Computed values

formula; space group; method; ΔEf [eV/atom]
CuSrLaTeO6; F-43m; SevenNet-0 (machine-learned potential); -1.94